Calculated properties

Al at the Si position in triclinic BaCa2Si3O9 (P-1, #2) (2i Wyckoff site with reduced coordinates (0.38, 0.4, 0.78)) was studied in r²SCAN with HSE06 band edges (remark: further charges may be stable), where its unpaired electrons (charge 0) equals 1 and its unpaired electrons (charge -1) equals 0.00.

Within r²SCAN with HSE06 band edges, the At self-interstitial in triclinic GeAt4O12 (P-1, #2) is found to have a unpaired electrons (charge +5) of 0.00, a unpaired electrons (charge +4) of 1, a unpaired electrons (charge +3) of 0.00 and a unpaired electrons (charge +1) of 0.00.

Within r²SCAN with HSE06 band edges, interstitial Mg in inverse spinel MgGa2O4 (Imma) (remark: further charges may be stable) is found to have a unpaired electrons (charge +2) of 0.00 and a unpaired electrons (charge +1) of 1.

N at the Si position in orthorhombic iron disilicide (16g (0.13, 0.23, 0.45)) was studied in r²SCAN with HSE06 band edges, where its unpaired electrons (charge +1) equals 2, its unpaired electrons (charge 0) equals 1 and its unpaired electrons (charge -3) equals 0.00.

Within r²SCAN with HSE06 band edges, a Mg monovacancy in tetragonal MgAs4 (P4_12_12, #92) (remark: further charges may be stable) is found to have a unpaired electrons (charge 0) of 0.00, a unpaired electrons (charge -1) of 1 and a unpaired electrons (charge -2) of 0.00.

Mg at the La position in monoclinic La4Al2O9 (P2_1/c, #14) (4e site (0.47, 0.58, 0.19)) was studied in r²SCAN with HSE06 band edges, where its unpaired electrons (charge +2) equals 1, its unpaired electrons (charge +1) equals 0.00, its unpaired electrons (charge 0) equals 1 and its unpaired electrons (charge -1) equals 0.00.

Within r²SCAN with HSE06 band edges, a H interstitial defect in monoclinic Sr2MgTeO6 (C2/m, #12) (remark: further charges may be stable) is found to have a unpaired electrons (charge +1) of 0.00 and a unpaired electrons (charge 0) of 1.

Within r²SCAN with HSE06 band edges, N on O's site in Ga7AlO12 (P-1) (site 2i at 0.29 0.06 0.28) is found to have a unpaired electrons (charge +1) of 2, a unpaired electrons (charge 0) of 1 and a unpaired electrons (charge -1) of 0.00.

Within r²SCAN with HSE06 band edges, interstitial Ag in MgO (Fm-3m) is found to have a unpaired electrons (charge +3) of 0.00, a unpaired electrons (charge +2) of 1, a unpaired electrons (charge +1) of 0.00, a unpaired electrons (charge 0) of 1 and a unpaired electrons (charge -1) of 0.00.

Within r²SCAN with HSE06 band edges, Fe at the Zn position in orthorhombic Zn2TaN3 (Cmc2_1, #36) is found to have a unpaired electrons (charge +2) of 4, a unpaired electrons (charge +1) of 5, a unpaired electrons (charge 0) of 4 and a unpaired electrons (charge -1) of 3.

Within r²SCAN+rVV10 with HSE06 band edges, an As monovacancy in rhombohedral CdAlAsSe (R3m, #160) (remark: further charges may be stable) is found to have a unpaired electrons (charge +3) of 0.00, a unpaired electrons (charge +1) of 0.00, a unpaired electrons (charge 0) of 1, a unpaired electrons (charge -1) of 0.00 and a unpaired electrons (charge -2) of 1.

N at the Se position in orthorhombic SrLaAgSe2S (Cmcm, #63) was studied in r²SCAN+rVV10 with HSE06 band edges (remark: further charges may be stable), where its unpaired electrons (charge 0) equals 1 and its unpaired electrons (charge -1) equals 0.00.

Zn on the Te site in monoclinic MgZn2Te3 (Cc, #9) (at (0.37, 0.24, 0.63), Wyckoff 4a) was studied in r²SCAN+rVV10 with HSE06 band edges, where its unpaired electrons (charge +2) equals 0.00, its unpaired electrons (charge +1) equals 1, its unpaired electrons (charge 0) equals 0.00, its unpaired electrons (charge -1) equals 1 and its unpaired electrons (charge -2) equals 0.00.

Within r²SCAN+rVV10 with HSE06 band edges, Li at the Cd position in cubic ordered Mg0.25Cd0.75Te (P-43m, #215) (remark: further charges may be stable) is found to have a unpaired electrons (charge 0) of 1 and a unpaired electrons (charge -1) of 0.00.

Within r²SCAN+rVV10 with HSE06 band edges, a Si monovacancy in chalcopyrite CdSiSb2 (remark: further charges may be stable) is found to have a unpaired electrons (charge 0) of 0.00, a unpaired electrons (charge -2) of 0.00 and a unpaired electrons (charge -3) of 1.

Within r²SCAN with HSE06 band edges, a Cd monovacancy in tetragonal cadmium germanium nitride (I-42d, #122) is found to have a unpaired electrons (charge -1) of 1 and a unpaired electrons (charge -2) of 0.00.

Within r²SCAN with HSE06 band edges, a La monovacancy in β-La2WO6 (at (0.24, 0.05, 0.17), Wyckoff 4a) (remark: further charges may be stable) is found to have a unpaired electrons (charge +3) of 0.00, a unpaired electrons (charge +2) of 1, a unpaired electrons (charge +1) of 2, a unpaired electrons (charge 0) of 1 and a unpaired electrons (charge -3) of 0.00.

Within r²SCAN with HSE06 band edges, Fe at the Mg position in trigonal Sr3Mg2Cu2As4 (P-3m1, #164) is found to have a unpaired electrons (charge 0) of 4 and a unpaired electrons (charge -1) of 3.

F at the O position in orthorhombic Ca5Ga6O14 (Cmc2_1, #36) (8b site (0.16, 0.15, 0.91)) was studied in r²SCAN with HSE06 band edges, where its unpaired electrons (charge +1) equals 0.00, its unpaired electrons (charge 0) equals 1 and its unpaired electrons (charge -1) equals 0.00.

Within r²SCAN with HSE06 band edges, Ce at the In position in rhombohedral ordered In1.5Ga0.5O3 (R-3, #148) (remark: further charges may be stable) is found to have a unpaired electrons (charge +1) of 0.00 and a unpaired electrons (charge 0) of 1.

Within r²SCAN with HSE06 band edges, a H interstitial defect in tetragonal Mg2B24C (P-4n2, #118) is found to have a unpaired electrons (charge +1) of 0.00, a unpaired electrons (charge 0) of 1 and a unpaired electrons (charge -1) of 0.00.

Within r²SCAN with HSE06 band edges, the Ca self-interstitial in monoclinic calcium dialuminate (C2/c, #15) (remark: further charges may be stable) is found to have a unpaired electrons (charge +2) of 0.00 and a unpaired electrons (charge +1) of 1.

Within r²SCAN+rVV10 with HSE06 band edges, Sb at the In position in zincblende indium arsenide (F-43m, #216) (remark: further charges may be stable) is found to have a unpaired electrons (charge +2) of 0.00 and a unpaired electrons (charge +1) of 1.

Within r²SCAN+rVV10 with HSE06 band edges, a Se monovacancy in monoclinic BaAsSe3 (P2_1/c, #14) (4e site (0.36, 0.5, 0.27)) (remark: further charges may be stable) is found to have a unpaired electrons (charge +1) of 1 and a unpaired electrons (charge 0) of 0.00.